{"compound": "BaSr2RuO5", "space_group": "Imm2", "method": "PBEsol", "E_form [eV per atom]": -2.27}
{"compound": "monoclinic Hf3VSe6Te2", "space_group": "Pm", "method": "r2SCAN", "remark": "doubtful: it includes the strain energy of another functional's geometry", "E_form [eV per atom]": -1.20}
{"compound": "tetragonal Y3ScIn4", "space_group": "P4/mmm", "method": "r2SCAN+rVV10", "E_form [eV per atom]": -0.61}
{"compound": "monoclinic InZr5N4", "space_group": "C2/m", "method": "r2SCAN", "E_form [eV per atom]": -1.05}
{"compound": "tetragonal ordered HgSn0.5Ge0.5P2", "space_group": "I-4", "method": "r2SCAN", "E_form [eV per atom]": 0.00}
{"compound": "monoclinic ordered CdGeP1.5As0.5", "space_group": "C2", "method": "HSE06", "E_form [eV per atom]": -0.15}
{"compound": "Ca2PtP", "space_group": "Amm2", "method": "r2SCAN", "E_form [eV per atom]": -1.11}
{"compound": "cubic Mg2NiCu", "space_group": "Fm-3m", "method": "MACE-MPA-0 (machine-learned potential)", "E_form [eV per atom]": -0.11}
{"compound": "cubic palladium diselenide", "method": "SevenNet-l3i5 (machine-learned potential)", "E_form [eV per atom]": -0.25}
{"compound": "Pd7AlGe2", "space_group": "I4/mmm", "method": "PET-MAD-S 1.6 (machine-learned potential)", "E_form [eV per atom]": -0.58}
{"compound": "monoclinic ordered GaGeTe0.75S0.25", "space_group": "Pm", "method": "r2SCAN+D3(BJ)", "E_form [eV per atom]": -0.34}
{"compound": "orthorhombic SrMgAg", "space_group": "Pnma", "method": "HSE06", "remark": "doubtful: it includes the strain energy of another functional's geometry", "E_form [eV per atom]": -0.23}
{"compound": "monoclinic W3Al8", "space_group": "C2/m", "method": "LDA", "E_form [eV per atom]": -0.18}
{"compound": "NbMoSe4", "space_group": "C2/m", "system": "sheet, 1 layer", "method": "mBEEF", "remark": "doubtful: it includes the strain energy of another functional's geometry", "E_form [eV per atom]": -0.70}
{"compound": "rhombohedral BaIrRh2In4", "space_group": "R-3m", "method": "PBEsol", "E_form [eV per atom]": -0.31}
{"compound": "orthorhombic Ta2NbN3", "space_group": "Amm2", "method": "LDA", "remark": "doubtful: it includes the strain energy of another functional's geometry", "E_form [eV per atom]": -1.56}